{"compound": "Ni2B", "space_group": "I4/mcm", "system": "neutral H interstitial, 24-atom cell", "method": "PW91", "D(E) averaged from about 0.4 eV below to about 0.4 eV above E_F [states/eV per atom]": 0.570}